Simulation summary

r2SCAN+D3(BJ) run on Nb2PdS4Se2 (C2/m, monoclinic), [010] axis strained by +1%, remaining dimensions unchanged (remark: without LO-TO splitting) finished: highest optical phonon frequency at Γ = 378 1/cm
PET-OMat-S (machine-learned potential) run on AuSiAs (R3m, rhombohedral) finished: E_form = -0.08 eV atom⁻¹